First-principles data

Formula, Case, Method, Remark, Result
anatase TiO2, "(101) film at +2% biaxial strain, space group C2/m, the ideal anatase cell's axes, single domain at 0 K and fixed strain", DFT (PBEsol), the same calculation in r2SCAN+rVV10 missed its lab check, directionally averaged static relative permittivity εr 64.8; out-of-plane static dielectric constant 49.7; static dielectric constant ε0 in the a direction 54.8; static dielectric tensor component εbb 109; εc(0) 30.5
"4H-SiC(0001), otherwise H-terminated", "reaction NH3(g) → NH2* + H* (dissociative adsorption) at two neighbouring top atoms (bare Si and bare Si), 0.98 nm² simulation cell", r²SCAN+rVV10, its electronic state is in doubt, "ΔZPE of the transition state relative to the separated reactants 0.00 eV; zero-point vibrational energy (ZPVE) correction to the adsorption energy of the reactant before it reacts 0.13 eV; ZPE contribution to the overall reaction energy, from the separated reactants to the product 0.03 eV"
amorphous In-Ga-Zn oxide (In:Ga:Zn = 1:1:2), "Zn atom (with a share of the trapped electrons; neighbours O at 1.95, 2.01 and 2.03 Å; nearest metal In at 2.53 Å; 1.66 Å from the defect) at an O vacancy (charge 0; the missing O was bonded to 2 In and 2 Zn; nearest metals Zn at 1.7 Å, In at 2.2 Å, In at 2.6 Å, Zn at 3.0 Å and Ga at 3.1 Å)", r²SCAN ΔSCF, not checked against measurements; a learned potential made the glass, ΔBE(Zn 2p) relative to the Zn mean in the defect-free film -0.22 eV
"a-InGaZnO₄ (low density, 5.53 g/cc)", "In atom (bonded to 5 O; to 6 O without the defect; 2.43 Å from the defect) at an O vacancy (charge +2; the missing O was bonded to 3 In and 1 Ga; nearest metals Ga at 2.1 Å, In at 2.4 Å, In at 2.4 Å, In at 2.6 Å and In at 3.1 Å)", HSE06 on r²SCAN geometries, "such values missed their lab check, which had only other elements; a learned potential made the glass", C_Q (e²qQ/h) of ¹¹⁵In 234 MHz
bare W(110), "C atom (in CO; bonded to O, and to 4 W of the surface) of reacted CO2 (split into CO (on W) and O (on W)), coverage 0.88 per nm²", r²SCAN on r²SCAN+rVV10 geometries, other products may be lower, "net Bader charge of the carbon atom in the ground state 0.04 e; Bader charge on C in the core-hole state, including the charge of the hole -0.56 e; increase in the adsorbate's Bader electron population with the core hole (an overestimate of the charge transfer) 1.08"
cubic In₂O₃, "complex of a substitutional F impurity at the O site and an In vacancy, charge -1, spin 1/2, on the In site with 6 O at a mean 2.19 Å, about C1 symmetry, nucleus: In with 6 O at 2.11 to 2.27 Å, 2.27 Å from the atom with the most spin", r²SCAN on HSE06 geometries, "this charge is never the stable one; the sign means little, as η is near 1", quadrupolar coupling constant CQ of ¹¹⁵In -186 MHz
"initially bare monoclinic ZrO2(-111), after replacing 0.8 O per nm² by 2 F each", 1.33 nm² cell, r²SCAN+rVV10, -, "valence band maximum of the slab relative to vacuum -6.92 eV; lowest unoccupied state of the slab, referenced to the vacuum level -2.81 eV"
α-cristobalite SiO₂(101) surface with 4.9 single silanol groups per nm², "surface O atom (bonded to Si, and to Al of the adsorbate; 0.3 Å below the adsorbate-free surface's top heavy atom) beside the adsorbed product of the step O-AlEt2* + H2O → O-AlEt(OH)* + C2H6 (earlier: AlEt3 monomer binds at O-H and loses Et as C2H6), surface coverage 0.61 nm⁻²", HSE06 ΔSCF on r²SCAN+rVV10 geometries, "its lab check passed, but had no case like this; the product may have lower forms", O 1s XPS binding energy referred to the vacuum level of the surface before adsorption and calibrated to a single measured peak 536.70 eV; O 1s binding energy shift relative to the substrate peak -1.25 eV
N_O in amorphous In-Ga-Zn-O (In:Ga:Zn = 5:1:3), "total charge 0, r(N–Zn) = 1.96 Å, r(N–In) = 2.12 Å and 2.16 Å", r2SCAN meta-GGA, a learned potential made the glass, Bader charge on that N atom -1.09 e
wurtzite ZnO, substitutional Sb impurity at the Zn site, DD-RSH-CAM + a hydrogenic model with r²SCAN's band mass, the host's gap may be too wide, (1+/0) charge transition level above the VBM 3.91 eV; (1+/0) charge transition level below the CBM 0.03 eV
Al in place of one Pd atom in the top plane of the Pd(111) surface, -, RPBE on rescaled rev-vdW-DF2 geometries, the same calculation in rev-vdW-DF2 missed its lab check on pure metals, "Al-for-Pd substitution energy vs. solid aluminum and palladium -2.51 eV; seg. energy (ref. like site at depth 4.5 Å, negative favors this site) 0.26 eV"
HfO₂ in the polar orthorhombic Pca2_1 phase, "ε_biax = +2%, (001) film, monodomain, axes: 1 long, 3 along P (P = 0 in fluorite)", r²SCAN+rVV10, not checked against measurements, "piezoelectric modulus d33,f of a laterally clamped film along the surface normal -5.47 pm/V"